FeRh4Al3 in I4/mmm; DFT (r2SCAN); crystal density 8.59 g/cm³; cohesion energy 5.59 eV/atom; D(EF) 0.242 per eV per atom